Calculated properties

We ran r2SCAN on YMn6Al6 [Imm2] and found that its mean Bader atomic volume of yttrium is 15.4 Å^3, its mean Bader atomic volume of manganese is 16.6 Å^3 and its mean Bader atomic volume of aluminum is 14.6 Å^3.

We ran HSE06 on monoclinic K<sub>2</sub>NbCl<sub>4</sub>F<sub>2</sub> [C2/m, No. 12] and found that its calculated smallest direct gap is 2.57 eV.

When trigonal Ta<sub>3</sub>NbGa<sub>2</sub>C<sub>2</sub> [P3m1, No. 156] is calculated with r2SCAN, the shortest Ta–C distance is 2.17 Å, the shortest Nb–C distance is 2.19 Å and the shortest Ta–Ga distance is 2.81 Å.

We ran HSE06 on rhombohedral perovskite LaGaO<sub>3</sub> and found that its calculated smallest direct gap is 5.61 eV and its calculated band gap with SOC is 5.47 eV. Experimentally, LaGaO3 (orthorhombic perovskite, Pnma) has a band gap of 4.4 eV.

We ran r2SCAN+rVV10 shifted to the HSE06 gap on rhombohedral NaTlGa₂Cl₈ [R3̄, rhombohedral] and found that its RI at 589 nm (polarization ⊥ c) is 1.80 and its refractive index n<sub>c</sub> at 589 nm is 1.79.

When Gd2O2(CO3) [Cmcm] is calculated with r2SCAN, the average partial charge on gadolinium by Bader partitioning is 2.19 e, the average partial charge on carbon by Bader partitioning is 2.37 e and the average partial charge on oxygen by Bader partitioning is -1.35 e.

We ran r2SCAN on orthorhombic Mg<sub>6</sub>PtAg<sub>5</sub> [Cmmm, No. 65] and found that its Im ε<sub>inter</sub> at ħω = 3 eV is 4.5 and its Im ε<sub>inter</sub> at ħω = 5 eV is 3.1.

We ran r2SCAN on Ca2InGe [P21/m] (remark: metallic, and in good metals electrons carry most of the heat) and found that its bulk-to-shear modulus ratio is 1.45, its longitudinal speed of sound is 4.53 km/s, its transverse elastic wave velocity v<sub>t</sub> is 2.72 km/s, its average speed of sound is 3.01 km/s, its T<sub>D</sub> is 295 K and its glass limit of κ<sub>lat</sub> is 0.60 W/m·K.

When trigonal InGaWO<sub>6</sub> [P-31c, No. 163] is calculated with r2SCAN, the number of electrons in occupied 5s states per In atom is 0.5, the centre of gravity of the occupied In 5s states with respect to the top of the valence band is -5.01 eV, the number of electrons in occupied 5p states per In atom is 0.7, the centre of gravity of the occupied In 5p states with respect to the top of the valence band is -3.43 eV, the number of electrons in occupied 4s states per Ga atom is 0.5 and the centre of gravity of the occupied Ga 4s states with respect to the top of the valence band is -5.52 eV.

When LaAuBi [C2/m] is calculated with r2SCAN+rVV10, the optical absorption per unit volume of a small spherical particle in water between 400 and 700 nm is 12 μm²/μm³ and the optical absorption per unit volume of a small spherical particle in water between 700 and 1350 nm is 3.7 μm²/μm³.

We ran r2SCAN on monoclinic Cu<sub>3</sub>Se<sub>2</sub>S [Cc, No. 9] and found that its number of electrons in occupied 3d states per Cu atom is 9.5, its centre of gravity of the occupied Cu 3d states with respect to the Fermi energy is -2.69 eV, its number of electrons in occupied 4p states per Se atom is 4.7, its centre of gravity of the occupied Se 4p states with respect to the Fermi energy is -3.16 eV, its number of electrons in occupied 3p states per S atom is 4.9 and its centre of gravity of the occupied S 3p states with respect to the Fermi energy is -3.68 eV.

We ran r2SCAN on monoclinic Y<sub>20</sub>Si<sub>12</sub>C [P2/m, No. 10] and found that its volume per atom is 24.1 Å3/atom.

We ran r2SCAN on tetragonal HfZr<sub>2</sub>NbN [P4/mmm, No. 123] and found that its formation energy from the elements is -0.76 eV atom⁻¹.

When orthorhombic La<sub>2</sub>Cu<sub>2</sub>Ga [Immm, No. 71] is calculated with r2SCAN, the CIE 1976 lightness is 83, the redness (a*) is -4, the b* is 6 and the chroma C* is 7.

When trigonal KCdIrCl<sub>6</sub> [P312, No. 149] is calculated with r2SCAN+rVV10, the m* of holes parallel to the (001) plane is 5.5 m0 and the hole effective mass along the c axis is 4.9 m0.

When orthorhombic Y<sub>2</sub>Ru<sub>5</sub>B<sub>4</sub> [Fmmm, No. 69] is calculated with r2SCAN, the Y 4d partial density of states at the Fermi level per eV per Y atom is 0.36, the Ru 4d partial density of states at the Fermi level per eV per Ru atom is 0.93 and the B 2p partial density of states at the Fermi level per eV per B atom is 0.23.

When Fe2AsP3 [Pm] is calculated with r2SCAN + spin-orbit coupling, the valence-band spin-splitting energy is 28 meV and the magnitude of the conduction-band spin splitting is 4 meV.

We ran r2SCAN+rVV10 shifted to the HSE06 gap on Ag2NpSe3 [P31m] and found that its RI at 589 nm (polarization ⊥ c) is 3.51 and its refractive index n<sub>c</sub> at 589 nm is 3.10.

We ran r2SCAN+rVV10 on orthorhombic Ca<sub>5</sub>Si<sub>2</sub>As<sub>2</sub> [Cmce, No. 64] and found that its mean Bader atomic volume of calcium is 14.9 Å^3, its mean Bader atomic volume of silicon is 36.2 Å^3 and its mean Bader atomic volume of arsenic is 41.5 Å^3.

When monoclinic Ca<sub>5</sub>UN<sub>4</sub> [C2/m, No. 12] is calculated with r2SCAN, the conduction-band effective mass is 4.90 m0.

When orthorhombic Ti<sub>3</sub>Rh<sub>2</sub>Cu [Cmmm, No. 65] is calculated with r2SCAN, the C44 is 69.3 GPa, the C55 is 73.6 GPa and the C66 is 21.8 GPa.

We ran r2SCAN+U on orthorhombic LiCuPu<sub>2</sub>O<sub>8</sub> [Cmmm, No. 65] and found that its average partial charge on lithium by Bader partitioning is 0.91 e, its average partial charge on copper by Bader partitioning is 1.31 e, its average partial charge on plutonium by Bader partitioning is 2.74 e and its average partial charge on oxygen by Bader partitioning is -0.96 e.

We ran r2SCAN on hexagonal ZrMn<sub>6</sub>Sn<sub>4</sub>Ge<sub>2</sub> [P6/mmm, No. 191] and found that its volume per atom is 17.2 Å3/atom.

We ran r2SCAN on tetragonal WMo<sub>6</sub>Cr [P4/mmm, No. 123] and found that its Im ε<sub>inter</sub> at ħω = 3 eV is 24 and its Im ε<sub>inter</sub> at ħω = 5 eV is 20.